Simulation summary

- reaction MoH2Cp2* + O* → MoH2(cyclo[CCHCHCHCH])(Cp)* + OH* on Mo(110) precovered with 11.4 O per nm², in-plane cell area 1.75 nm²: optB88-vdW//rev-vdW-DF2 (remark: the same calculation in rev-vdW-DF2 missed its lab check on clean surfaces' barriers; the layer rearranges into a lower form than its reference; the layer has a lower arrangement that the search missed; the layer rearranges into a higher form than its reference, and a lower one may exist) activation energy E_a (reference: reactants adsorbed separately) 1.36 eV
- Ir(CH2CHCH2)* + H* → Ir* + CH3CHCH2* on Ir(111): RPBE//rev-vdW-DF2 (remark: the saddle is only one stage's, and another may be higher; DFT didn't follow the whole path) activation energy E_a (reference: reactants adsorbed separately) 2.01 eV
- surface reaction RuOF4* + Al* ⟶ RuOF3* + AlF* on the Ru(0001) slab: optB88-vdW//rev-vdW-DF2 (remark: the same calculation in rev-vdW-DF2 missed its lab check; a lower minimum lies just before the saddle; further bonds break past the saddle; the top lies below the separated reactants or products) activation energy E_a (reference: reactants adsorbed separately) -0.75 eV
- surface reaction RhCl(PF3)2* + H* ⟶ Rh(PF3)2* + HCl* on the Rh(211) slab: optB88-vdW//rev-vdW-DF2 (remark: the same calculation in rev-vdW-DF2 missed its lab check; a bond is so stretched that an adsorbate may be little more than its pieces; freeing the products takes more than this barrier; the barrier may be far too high, as the path may not begin at the reactant's lowest pose; probably too high; only an estimate, as no saddle converged; a reactant or product has no intact minimum) activation energy E_a (reference: reactants adsorbed separately) 1.19 eV